Calculated properties

At the DFT-HSE06 level, a (1 1 0)-oriented AgAuSn surface [F4̄3m, cubic] (13.6 Å thick layer) shows a work function of 4.44 eV.
Experiment gives HgSe (F-43m) an ionisation energy of 5.8 eV (photoelectric threshold). According to TASK, a (1 0 0)-oriented mercury(II) selenide surface [Pmmn, orthorhombic] (10.8 Å thick layer) has an ionization potential of 5.64 eV.